{"formula": "Ti-Au-Al compound TiAuAl", "sg": "F-43m, cubic", "case": "same cell size and shape as ZrAuAl", "xc": "DFT-r2SCAN", "mean distance to the nearest neighbour [Å]": 2.724, "mean distance from the Ti site to its 4 nearest neighbours [Å]": 2.724}
{"formula": "HgF (mercury fluoride)", "sg": "I4/mmm, tetragonal", "case": "at 8 gigapascals", "xc": "HSE06+D3", "remark": "doubtful: two programs disagree under rVV10", "mean distance to the nearest neighbour [Å]": 2.187, "shortest distance from F to its first shell of neighbours [Å]": 2.187, "longest distance from F to its first shell of neighbours [Å]": 2.187}
{"formula": "CaAl2P2 (calcium aluminum phosphide)", "sg": "R-3m, rhombohedral", "case": "same cell size and shape as CaAl2As2", "xc": "DFT-r2SCAN", "mean distance to the nearest neighbour [Å]": 2.602, "mean distance from the P site to its 3 nearest neighbours [Å]": 2.500}
{"formula": "KP3 (potassium phosphide)", "sg": "I4/mcm, tetragonal", "case": "same cell size and shape as RbP3", "xc": "DFT-r2SCAN", "mean distance to the nearest neighbour [Å]": 2.374, "mean distance from the K site to its 8 nearest neighbours [Å]": 3.642}
{"formula": "WSTe", "sg": "R3m", "case": "-1.5% biaxial strain in the (0001) plane, other dimensions held", "xc": "r2SCAN+D3(BJ)", "mean distance to the nearest neighbour [Å]": 2.511, "shortest distance from S to its first shell of neighbours [Å]": 2.415, "longest distance from S to its first shell of neighbours [Å]": 2.415}
{"formula": "CuPdAs (copper palladium arsenide)", "sg": "P4/nmm, tetragonal", "case": "same cell size and shape as RhPdAs", "xc": "DFT-r2SCAN", "mean distance to the nearest neighbour [Å]": 2.571, "mean distance from the Cu site to its 12 nearest neighbours [Å]": 2.684}
{"formula": "GeTe2", "sg": "P-3m1", "case": "on the lattice of SiTe2", "xc": "r2SCAN+rVV10", "mean distance to the nearest neighbour [Å]": 2.787, "mean distance from the Ge site to its 6 nearest neighbours [Å]": 2.787}
{"formula": "BaSrCuAs2 (barium strontium copper arsenide)", "sg": "Cmc2_1, orthorhombic", "case": "shear strain of +3% between the [001] and [010] directions", "xc": "DFT-PBEsol", "mean distance to the nearest neighbour [Å]": 2.732, "shortest distance from Ba to its first shell of neighbours [Å]": 3.105, "longest distance from Ba to its first shell of neighbours [Å]": 3.920}